DFT results

Ti(C2H4)F3 on Al-terminated Al3Ti(110) / rev-vdW-DF2 / titanium–hydrogen bond length in the adsorbate 2.15 angstrom / maximum Ti-F bond length within the adsorbate 2.05 angstrom
Ti(C2H5)Br3 adsorbed on Al-terminated γ-TiAl(110) / rev-vdW-DF2 / titanium–hydrogen bond length in the adsorbate 2.10 angstrom / d(C–C) in the adsorbate 1.54 angstrom